[DFT (r2SCAN)] Sn₂Pb₂Te₃Se (Cm, no. 8): average distance d_avg from Te to the 6 nearest atoms = 3.221 Å
[DFT (r2SCAN)] YAcRb₂Te₄ (P2/m, no. 10): average distance d_avg from Te to the 6 nearest atoms = 3.468 Å